First-principles data

Within r2SCAN, Cl at the Σ7 (321)[-111] symmetric tilt grain boundary in fcc Cu (most stable site, one solute atom per 0.96 nm²) is found to have a solute-to-nearest-Cu distance for the Cl solute of 2.37 angstrom, a Bader charge on the Cl solute atom of -0.59 e and a V<sub>Voronoi</sub> of the Cl solute of 14.1 Å^3.